Calculated properties

rev-vdW-DF2 run on clean Ir(111), ordered monolayer of the carboxylic acid C12H24O2 (R-COOH → RCOO* + ½ H2, R = undecyl), 5.24 molecules per nm², 1 per cell (remark: this kind of calculation missed its lab check; such tilts were far too large) finished: tail-group tilt (from surface normal) = 14 °
rev-vdW-DF2 run on bare Ni(111), ordered monolayer of the phosphonic acid C11H26NO3P (R-PO(OH)2 → RPO3H* + ½ H2, R = 11-aminoundecyl), 3.21 molecules per nm², 1 per cell (remark: this kind of calculation missed its lab check; such tilts were far too large) finished: tail-group tilt (from surface normal) = 57 °